DFT results

1. ScNbO4 in C2/m, +2.4% biaxial strain in the (001) plane, other dimensions held: HSE06 average nearest-neighbour interatomic distance 1.944 Å, shortest Nb–neighbor distance in the first coordination shell 1.793 Å, longest Nb bond length in the first coordination shell 2.316 Å
2. Hf<sub>2</sub>CS in R-3m, constrained to the Hf<sub>2</sub>CSe lattice: r2SCAN average nearest-neighbour interatomic distance 2.433 Å, mean distance d<sub>avg</sub> of the 6 nearest atoms from the S site 2.775 Å
3. RuW3CN3 in P-6m2, on the lattice of NbW3CN3: r2SCAN average nearest-neighbour interatomic distance 2.181 Å, mean distance d<sub>avg</sub> of the 6 nearest atoms from the Ru site 2.257 Å
4. Zr<sub>2</sub>CuAs<sub>4</sub> in P-4m2, (001) in-plane biaxial strain of +1.5%, no out-of-plane cell relaxation: r2SCAN average nearest-neighbour interatomic distance 2.623 Å, shortest Cu–neighbor distance in the first coordination shell 2.409 Å, longest Cu bond length in the first coordination shell 2.409 Å